Calculated properties

DFT-r2SCAN predicts that the (111) surface plane of full-Heusler Ni₂TiSn (top layer Ti, then Ni) has a work function of 3.23 eV.
DFT-HSE06 predicts that the point defect C_O in m-zirconia (remark: C_O(+6) may not be converged; shallow levels aren't counted) has a highest stable charge of 6 e.
DFT-r2SCAN predicts that the (0001) surface plane of Sc₄Zn₂InGa [No. 166] (top layer Zn, then Sc) has a work function of 4.28 eV.
r2SCAN+rVV10 predicts that the (001) surface plane of KSbS₂ [No. 15] (top layer S, then KSb) has an empty surface states below conduction bottom of 0.21 eV and a tensile surface stress averaged over directions of 0.2 N/m.
r2SCAN with HSE06 band edges predicts that the point defect N_O in aluminum tantalate [No. 109] (site 8b at 0 0.19 0.76) (remark: further charges may be stable) has a transition level above valence band (0/-1) of 1.62 eV and a transition level below conduction band (0/-1) of 2.65 eV.
DFT-r2SCAN gives the (110) surface of MAB phase Mn2AlB2 [Cmmm] (ending in half a plane of Al over B) a surface energy of 2.91 J/m2.
r2SCAN+rVV10 gives the (001) surface plane of triclinic niobium trisulfide (top layer 2 S, then 2 S and Nb) a surface energy of 0.17 J/m2.
DFT-r2SCAN gives the (101̄4) surface plane of Sr₂YSbO₆ [No. 148] (top layer O, then O and Sr₂YSbO₂) a surface energy of 1.31 J/m2.
DFT-HSE06 gives the (131) surface plane of β-tin monosulfide (top layer Sn, then S, from the bulk band edges) an ionization energy of 4.54 eV. Experiment gives SnS (Pnma) an ionisation energy of 4.71 eV (single crystal, 300 K, XPS).
DFT-HSE06 predicts that C_O-C_O in monoclinic gallium oxide has a net spin moment (charge +2) of 0 μB, a net spin moment (charge +1) of 1 μB, a net spin moment (charge -1) of 1 μB and a net spin moment (charge -2) of 0 μB.
DFT-r2SCAN gives the (010) surface of OsSbS [P21/c] (ending in SbS over Os, from the bulk band edges) an electron affinity of 3.86 eV.
DFT-HSE06 predicts that the point defect Zn_Ga in AgZnGaTe₃ [No. 8] has a transition level above valence band (0/-1) of 0.03 eV and a transition level below conduction band (0/-1) of 0.94 eV.
DFT-r2SCAN gives the (100) surface of rock-salt GaN [Fm-3m] (ending in GaN over GaN) an empty surface states below conduction bottom of 0.48 eV and a tensile surface stress averaged over directions of 4.3 N/m.
r2SCAN+rVV10 with HSE06 band edges predicts that the point defect V_Te in Ba₂YGaTe₅ [No. 36] (site 4a at 0 0.5 0.92) (remark: further charges may be stable) has a transition level above valence band (+2/0) of 0.36 eV and a transition level below conduction band (+2/0) of 0.72 eV.
PBE0 gives C on O's site next to Mg on Hf's site in monoclinic HfO2 [P21/c] (remark: the host may rearrange around C_O–Mg_Hf(+4); C_O–Mg_Hf(+4) may not be converged) a transition level above valence band (+4/+2) of 2.81 eV.
r2SCAN with HSE06 band edges gives the point defect Zn_Sr in SrZn₂(AsO₄)₂ [No. 14] a transition level above valence band (+1/0) of 1.30 eV and a transition level below conduction band (+1/0) of 3.78 eV.